DFT results

Task: estimate the B2GP-PLYP-D3(BJ)//ωB97X-D3(BJ) result for the gas-phase dissociative electron attachment e⁻ + TaCl3Br → TaCl2Br + Cl⁻ (remark: not checked against measurements; a ground state's spin is unsure).
Answer: thermochemical threshold energy at 0 K 1.02 eV

Q: What does B3LYP-D4/C-PCM give for the second saddle point along the reaction coordinate for Ti–O cleavage by HF2⁻ in water (TiO2 modeled as a Ti(OH)2F-OTi(OH)3 cluster) (3 further explicit waters, etchant at 1 mol/L, a path on which the metal first binds the new group; at this point: Ti-F forms)?
A: The Ti-O distance (bond to the leaving group) is 1.827 Å, the magnitude of the imaginary frequency is 70 cm-1, the Ti-F distance (forming bond) is 3.143 Å and the angle between the forming bond and the bond to the leaving group is 77 degrees.